Q: What does r2SCAN+rVV10 give for orthorhombic SnAlCuS4 (Imma)?
A: The lattice thermal conductivity along a at 300 K by the Boltzmann equation in r2SCAN is 7.21 W/(m K), the lattice thermal conductivity along b at 300 K by the Boltzmann equation in r2SCAN is 7.58 W/(m K), the lattice thermal conductivity along c at 300 K by the Boltzmann equation in r2SCAN is 6.75 W/(m K), the free path beyond which half of the heat is carried at 300 K by the Boltzmann equation in r2SCAN is 146.2 nm, the mean lattice thermal conductivity with one isotope of each element at 300 K by the Boltzmann equation in r2SCAN is 7.25 W/(m K) and the share of the heat-carrying phonons' scattering that is by four-phonon collisions at 300 K by the Boltzmann equation in r2SCAN is 7.1 %.

Q: What does DD-r2SCANH give for high-temperature clinoenstatite (magnesium metasilicate) (C2/c)?
A: The theoretical band gap is 8.9 eV.
In experiments on MgSiO3 (enstatite, Pbca), the band gap is 8.8 eV (300 K, normal-incidence specular reflectance).

Task: estimate the r²SCAN result for monoclinic Sc2Si2O7 (scandium pyrosilicate) (P2_1/c) (remark: without LO-TO splitting).
Answer: top optical phonon 1209 cm⁻¹

Q: What does r²SCAN give for monoclinic Ga3InO6 (Cm)?
A: The density is 6.12 g/cm³, the energy above competing phases is 23 meV/atom and the cohesive energy is 4.80 eV/atom.